Calculated properties

With HSE03, we obtain for rhombohedral chromic sulfide a total magnetic moment per atom of 0.00 Bohr magnetons per atom.